First-principles data

[r²SCAN+SOC] NbTaTi2C3(11-20) surface (space group R3m, rhombohedral), 6.2 Å thin film (remark: doubtful: it includes the strain energy of another functional's geometry): surface energy σ = 3.3 J/m2
[DFT-LDA] CaLi2I4(110) surface (space group C2/m, monoclinic), 13.0 Å thin film (remark: doubtful: it includes the strain energy of another functional's geometry): surface energy σ = 0.2 J/m2
[r²SCAN] Ga3N2P (space group C2), (100) surface, 10.1 Å film: surface energy σ = 1.0 J/m2
[GGA-PBEsol] anticotunnite Mg2Si(001) surface, 16.0 Å thin film: surface energy σ = 0.9 J/m2
[HSE] CoPt3Ni2 (space group C2/m), (100) surface, 12.9 Å film (remark: doubtful: it includes the strain energy of another functional's geometry): surface energy σ = 1.3 J/m2
[MACE-MPA-0 (machine-learned potential)] GdBaO3(10-10) surface (space group R-3c, rhombohedral), 7.1 Å thin film: surface energy σ = 1.0 J/m2
[r²SCAN+SOC] Bi2Zn2Ca(11-20) surface (space group P-3m1, trigonal), 9.1 Å thin film (remark: doubtful: it includes the strain energy of another functional's geometry): surface energy σ = 0.4 J/m2
[HSE] Ag7Pd2(10-10) surface (space group P-31m, trigonal), 12.8 Å thin film (remark: doubtful: it includes the strain energy of another functional's geometry): surface energy σ = 1.1 J/m2
[MACE-MPA-0 (machine-learned potential)] Co3Mn2Ta(010) surface (space group Cmmm, orthorhombic), 18.5 Å thin film: surface energy σ = 2.1 J/m2
[GGA-PBEsol] NiTaGe(010) surface (space group Pnma, orthorhombic), 7.5 Å thin film: surface energy σ = 2.6 J/m2
[r²SCAN] GaAu2La2(100) surface (space group P4/mbm, tetragonal), 3.9 Å thin film: surface energy σ = 1.0 J/m2
[HSE] Sn5Mg2(100) surface (space group P4/mbm, tetragonal), 10.4 Å thin film (remark: doubtful: it includes the strain energy of another functional's geometry): surface energy σ = 0.4 J/m2